First-principles data

Formula  Space group  observed  Theory  Result
SnBeAg₂Te₄  I4̄2m, tetragonal  -  r²SCAN+rVV10  energy of formation -0.18 eV/atom
HfTi2MnCo8  R3m  -  r2SCAN meta-GGA  density 8.76 g/cm³; energy above competing phases 41 meV/atom; cohesive energy 4.97 eV/atom; states at Fermi level 0.79 per eV per atom
IrFeO₄  I4₁md, tetragonal  -  r2SCAN meta-GGA  shear modulus 86 GPa; Young's modulus 230 GPa
Ho₂S₃  Pnma, orthorhombic  -  HSE06+D3  volume 20.2 Å³/atom
ZrS₃  P2₁/m, monoclinic  density 3.82 g/cm³  r²SCAN+U+rVV10  density 3.72 g/cm³; energy above competing phases -92 meV/atom
P₄O₇Se  P1̄, triclinic  -  derived from diffusion Monte Carlo on cohesion (with LDA's fixed nodes) and from the RPA on formation and cohesion (on r²SCAN's orbitals)  shortfall of the RPA's cohesive energy 0.20 eV per atom
Zn₂BiNa₃O₆  C2/m, monoclinic  -  r2SCAN meta-GGA  density 6.04 g/cm³; energy above competing phases 0 meV/atom; cohesive energy 3.67 eV/atom
O'3-NaNiO2  C2/m  -  r²SCAN+DMFT at 600 K, paramagnetic  largest instantaneous local moment along one axis by DMFT 1.31 μB; paramagnet's largest lasting local moment along one axis by DMFT 0.98 μB